First-principles data

crystal  space group  theory  shear modulus [GPa]  Young's modulus [GPa]
HgCd4Te5  R3m  r2SCAN+rVV10  14  37
Sc3Fe7B2  R-3m  DFT (r2SCAN)  89  222
TaO  Pm-3m, cubic  DFT (r2SCAN)  179.6  445
Ba2CuScO4  P4/mmm  DFT (r2SCAN)  39  103
Zr4Co2In4Ga  P2/m, monoclinic  DFT (r2SCAN)  63  156
TiNbB3  Cmcm, orthorhombic  DFT (r2SCAN)  235  545
Ca2LaPt2  R-3, rhombohedral  DFT (r2SCAN)  19  52
LaBi2O4Cl  P21/c  DFT (r2SCAN)  25  66
EuMo2Ge2N  P4/mmm  DFT (r2SCAN)  86.8  219
Rb2SrCl4  Pbam, orthorhombic  DFT (r2SCAN)  8  21
Ho2GeCl2  P-3m1, trigonal  r2SCAN+rVV10  21  53
ScSe5  P21/c  DFT (r2SCAN)  6  15